DFT results

Compound & Symmetry & Theory & Result \\
\hline
WP4O12 & C2/c & r2SCAN+U & mean W Bader volume 11.2 Å3; mean P Bader volume 2.9 Å3; mean O Bader volume 16.8 Å3 \\
FeRuIr$_{2}$ & No. 123 & r2SCAN meta-GGA & mean Fe Bader volume 9.6 Å3; mean Ru Bader volume 12.7 Å3; mean Ir Bader volume 15.9 Å3 \\
Rb$_{3}$Cd$_{4}$F$_{12}$ & No. 229 & r2SCAN meta-GGA & mean Rb Bader volume 24.4 Å3; mean Cd Bader volume 13.6 Å3; mean F Bader volume 15.5 Å3 \\
HfMn$_{3}$Pt$_{12}$ & No. 123 & r2SCAN meta-GGA & mean Hf Bader volume 11.1 Å3; mean Mn Bader volume 9.7 Å3; mean Pt Bader volume 17.0 Å3 \\
BaGeF6 & R-3m & r2SCAN meta-GGA & mean Ba Bader volume 22.9 Å3; mean Ge Bader volume 5.4 Å3; mean F Bader volume 13.7 Å3 \\
Ag5Mn2F12 & C2/m & r2SCAN+U & mean Ag Bader volume 18.5 Å3; mean Mn Bader volume 7.7 Å3; mean F Bader volume 13.8 Å3 \\
GeAs$_{3}$ & No. 166 & r2SCAN+rVV10 & mean Ge Bader volume 19.3 Å3; mean As Bader volume 22.1 Å3 \\
Pd$_{5}$PtSe$_{12}$ & No. 12 & r2SCAN+rVV10 & mean Pd Bader volume 15.5 Å3; mean Pt Bader volume 17.8 Å3; mean Se Bader volume 23.8 Å3 \\
CaScMgPt$_{2}$ & No. 119 & r2SCAN meta-GGA & mean Ca Bader volume 14.8 Å3; mean Sc Bader volume 11.9 Å3; mean Mg Bader volume 6.4 Å3; mean Pt Bader volume 36.9 Å3 \\
La2Pt2Te & P4/mbm & r2SCAN+rVV10 & mean La Bader volume 20.8 Å3; mean Pt Bader volume 25.5 Å3; mean Te Bader volume 31.8 Å3 \\
C10H10K2O8S2 & P21/c & r2SCAN+rVV10 & mean K Bader volume 19.1 Å3; mean H Bader volume 4.5 Å3; mean C Bader volume 11.2 Å3; mean O Bader volume 17.7 Å3; mean S Bader volume 5.1 Å3 \\
langasite-type La$_{3}$Ga$_{5}$SnO$_{14}$ & - & r2SCAN meta-GGA & mean La Bader volume 18.9 Å3; mean Ga Bader volume 8.4 Å3; mean Sn Bader volume 9.8 Å3; mean O Bader volume 14.1 Å3 \\
V$_{6}$Mo$_{3}$Mn & No. 11 & r2SCAN meta-GGA & mean V Bader volume 11.5 Å3; mean Mo Bader volume 18.1 Å3; mean Mn Bader volume 15.1 Å3 \\
Mn$_{2}$Se$_{3}$ & No. 166 & r2SCAN+rVV10 & mean Mn Bader volume 11.3 Å3; mean Se Bader volume 27.1 Å3 \\
YFe$_{2}$Ga$_{3}$ & No. 63 & r2SCAN meta-GGA & mean Y Bader volume 17.1 Å3; mean Fe Bader volume 14.7 Å3; mean Ga Bader volume 17.8 Å3 \\
barite-type CaSO4 & Pnma & r2SCAN meta-GGA & mean Ca Bader volume 12.3 Å3; mean S Bader volume 3.2 Å3; mean O Bader volume 13.8 Å3 \\
CsAuO$_{2}$ & No. 63 & r2SCAN meta-GGA & mean Cs Bader volume 36.8 Å3; mean Au Bader volume 22.5 Å3; mean O Bader volume 15.8 Å3 \\
Fe2Ru2Ir5 & C2/m & r2SCAN meta-GGA & mean Fe Bader volume 9.6 Å3; mean Ru Bader volume 13.2 Å3; mean Ir Bader volume 15.4 Å3 \\
La$_{3}$Pt$_{2}$Ga$_{4}$ & No. 12 & r2SCAN meta-GGA & mean La Bader volume 21.7 Å3; mean Pt Bader volume 27.8 Å3; mean Ga Bader volume 20.8 Å3 \\
Sc$_{5}$Zr$_{5}$Ga$_{6}$ & No. 38 & r2SCAN meta-GGA & mean Sc Bader volume 12.1 Å3; mean Zr Bader volume 19.7 Å3; mean Ga Bader volume 28.0 Å3 \\
YPd$_{2}$Si & No. 62 & r2SCAN meta-GGA & mean Y Bader volume 14.7 Å3; mean Pd Bader volume 20.2 Å3; mean Si Bader volume 14.9 Å3 \\
Zr$_{2}$TeSe$_{2}$ & No. 15 & r2SCAN meta-GGA & mean Zr Bader volume 14.8 Å3; mean Te Bader volume 36.0 Å3; mean Se Bader volume 29.3 Å3 \\
Nb$_{4}$GaAl & No. 124 & r2SCAN meta-GGA & mean Nb Bader volume 17.8 Å3; mean Ga Bader volume 16.9 Å3; mean Al Bader volume 15.2 Å3 \\
VFe$_{2}$Pd$_{9}$ & No. 123 & r2SCAN meta-GGA & mean V Bader volume 10.0 Å3; mean Fe Bader volume 10.9 Å3; mean Pd Bader volume 15.7 Å3 \\